r2SCAN run on B3 BeSe, shear strain of +4.5% between the [001] and [110] directions finished: mean nearest-neighbour (NN) spacing = 2.210 Å, distance from beryllium to the closest atom in its first coordination shell = 2.210 Å, largest Be–ligand distance in the first coordination shell = 2.267 Å
PBEsol run on lithium copper germanide (LiCu2Ge) (Fm-3m), using the LiAg2Ge cell parameters finished: mean nearest-neighbour (NN) spacing = 2.728 Å, Cu-site bond length averaged over the 8 nearest neighbours = 2.728 Å
r2SCAN run on ordered GaP0.75As0.25 (P3m1), +1% biaxial (11-20) strain at constant perpendicular cell length finished: mean nearest-neighbour (NN) spacing = 2.390 Å, distance from phosphorus to the closest atom in its first coordination shell = 2.384 Å, largest P–ligand distance in the first coordination shell = 2.393 Å
r2SCAN run on VHfCN (P-6m2) finished: mean nearest-neighbour (NN) spacing = 2.137 Å, lattice constant a = 3.028 Å, c-axis length = 10.41 Å, V-site bond length averaged over the 6 nearest neighbours = 2.110 Å
r2SCAN run on lithium iridium telluride (LiIrTe2) (P-3m1), shear strain of +2.25% between the [11-20] and [1-100] directions finished: mean nearest-neighbour (NN) spacing = 2.746 Å, distance from lithium to the closest atom in its first coordination shell = 2.923 Å, largest Li–ligand distance in the first coordination shell = 3.018 Å
r2SCAN run on rubidium iridium telluride (RbIrTe2) (P63/mmc), using the CsIrTe2 cell parameters finished: mean nearest-neighbour (NN) spacing = 2.973 Å, Rb-site bond length averaged over the 6 nearest neighbours = 3.727 Å
r2SCAN run on Pt5GeSi3 (Amm2), using the Pt5PdSi3 cell parameters finished: mean nearest-neighbour (NN) spacing = 2.396 Å, Ge-site bond length averaged over the 12 nearest neighbours = 2.695 Å
r2SCAN run on Be3ZnSe4 (P-43m), +1.5% biaxial strain in the (110) plane, other dimensions held finished: mean nearest-neighbour (NN) spacing = 2.293 Å, distance from beryllium to the closest atom in its first coordination shell = 2.275 Å, largest Be–ligand distance in the first coordination shell = 2.291 Å
r2SCAN run on MoRbSeO6 (P312), using the RbMoTeO6 cell parameters finished: mean nearest-neighbour (NN) spacing = 2.040 Å, Se-site bond length averaged over the 6 nearest neighbours = 1.916 Å
r2SCAN run on VWNbRu (F-43m), on the lattice of VWMoRu finished: mean nearest-neighbour (NN) spacing = 2.670 Å, Nb-site bond length averaged over the 8 nearest neighbours = 2.670 Å
PBEsol run on intermetallic TiCu2In (Fm-3m), using the ScCu2In cell parameters finished: mean nearest-neighbour (NN) spacing = 2.737 Å, Ti-site bond length averaged over the 8 nearest neighbours = 2.737 Å
r2SCAN run on LiCa4B3N6 (Im-3m), on the lattice of LiSr4B3N6 finished: mean nearest-neighbour (NN) spacing = 1.803 Å, Ca-site bond length averaged over the 6 nearest neighbours = 2.682 Å
r2SCAN run on potassium thallium tantalum oxide (KTl2TaO4) (Cm), -1.5% biaxial (001) strain at constant perpendicular cell length finished: mean nearest-neighbour (NN) spacing = 2.096 Å, distance from potassium to the closest atom in its first coordination shell = 2.607 Å, largest K–ligand distance in the first coordination shell = 2.727 Å
r2SCAN run on HfZrO4 (P-4m2), +4.5% shear strain between [001] and [110] finished: mean nearest-neighbour (NN) spacing = 2.058 Å, distance from zirconium to the closest atom in its first coordination shell = 2.065 Å, largest Zr–ligand distance in the first coordination shell = 2.071 Å
r2SCAN run on 8H-ZnS (P63mc), +1.6% biaxial strain in the (11-20) plane, other dimensions held finished: mean nearest-neighbour (NN) spacing = 2.355 Å, distance from zinc to the closest atom in its first coordination shell = 2.355 Å, largest Zn–ligand distance in the first coordination shell = 2.367 Å
r2SCAN run on BaIrSiO6 (P312), +2% uniaxial strain along [11-20], other dimensions held finished: mean nearest-neighbour (NN) spacing = 1.914 Å, distance from oxygen to the closest atom in its first coordination shell = 1.797 Å, largest O–ligand distance in the first coordination shell = 1.945 Å
r2SCAN run on intermetallic Ti6ZnSn (Pm-3), using the Ti6ZnGa cell parameters finished: mean nearest-neighbour (NN) spacing = 2.542 Å, Sn-site bond length averaged over the 12 nearest neighbours = 2.836 Å
r2SCAN run on ordered Zn0.625Hg0.375S (P3m1), using the Cd5Hg3S8 cell parameters finished: mean nearest-neighbour (NN) spacing = 2.490 Å, Zn-site bond length averaged over the 4 nearest neighbours = 2.504 Å
r2SCAN run on Al2Ga3P3Sb2 (R3m), using the Ga3Al2P3As2 cell parameters finished: mean nearest-neighbour (NN) spacing = 2.345 Å, Sb-site bond length averaged over the 4 nearest neighbours = 2.503 Å
r2SCAN run on SrSbBiO6 (P312), +3% [11-20] uniaxial strain, lateral dimensions fixed finished: mean nearest-neighbour (NN) spacing = 2.086 Å, distance from bismuth to the closest atom in its first coordination shell = 2.118 Å, largest Bi–ligand distance in the first coordination shell = 2.136 Å
PBEsol run on rutile NbO2, using the MoO2 cell parameters finished: mean nearest-neighbour (NN) spacing = 1.979 Å, Nb-site bond length averaged over the 6 nearest neighbours = 2.018 Å
r2SCAN run on paramontroseite VO2 (Pnma), shear strain of +5.4% between the [001] and [100] directions finished: mean nearest-neighbour (NN) spacing = 1.845 Å, distance from oxygen to the closest atom in its first coordination shell = 1.830 Å, largest O–ligand distance in the first coordination shell = 2.126 Å
PBEsol run on ordered Hf1.5Ti0.5Sn (Fmm2) finished: mean nearest-neighbour (NN) spacing = 2.806 Å, lattice constant a = 5.548 Å, unit-cell edge length b = 9.359 Å, c-axis length = 9.668 Å, Sn-site bond length averaged over the 10 nearest neighbours = 2.891 Å
r2SCAN run on ordered Sn0.25Si0.75 (Pmma), -3% [001] uniaxial strain, lateral dimensions fixed finished: mean nearest-neighbour (NN) spacing = 2.406 Å, distance from silicon to the closest atom in its first coordination shell = 2.365 Å, largest Si–ligand distance in the first coordination shell = 2.526 Å
HSE06 run on BiRb2IO6 (Fm-3m), using the K2BiIO6 cell parameters finished: mean nearest-neighbour (NN) spacing = 2.134 Å, Rb-site bond length averaged over the 12 nearest neighbours = 2.964 Å
HSE06 run on copper cadmium scandium sulfide (CuCdScS3) (Cm), using the CuCdGaS3 cell parameters finished: mean nearest-neighbour (NN) spacing = 2.327 Å, Sc-site bond length averaged over the 4 nearest neighbours = 2.407 Å
r2SCAN run on AlBN2 (P-4m2), -4.5% [100] uniaxial strain, lateral dimensions fixed finished: mean nearest-neighbour (NN) spacing = 1.675 Å, distance from boron to the closest atom in its first coordination shell = 1.591 Å, largest B–ligand distance in the first coordination shell = 1.646 Å
r2SCAN run on AuCd2Ga (R3m), on the lattice of AuIn2Ga finished: mean nearest-neighbour (NN) spacing = 2.772 Å, average distance from the Cd site to its first coordination shell = 3.133 Å
r2SCAN run on intermetallic HfAuCu (P4/nmm), using the HfPdCu cell parameters finished: mean nearest-neighbour (NN) spacing = 2.647 Å, Au-site bond length averaged over the 10 nearest neighbours = 2.829 Å
HSE06 run on AgBi3O6 (P2/m), on the lattice of CuBi3O6 finished: mean nearest-neighbour (NN) spacing = 2.107 Å, Ag-site bond length averaged over the 4 nearest neighbours = 1.966 Å
r2SCAN run on intermetallic InCu4Sn (F-43m), using the AgCu4Sn cell parameters finished: mean nearest-neighbour (NN) spacing = 2.607 Å, In-site bond length averaged over the 16 nearest neighbours = 2.925 Å
HSE06 run on B2Al4P5As (P3m1), +1.5% biaxial strain in the (0001) plane, other dimensions held finished: mean nearest-neighbour (NN) spacing = 2.214 Å, distance from phosphorus to the closest atom in its first coordination shell = 1.975 Å, largest P–ligand distance in the first coordination shell = 2.383 Å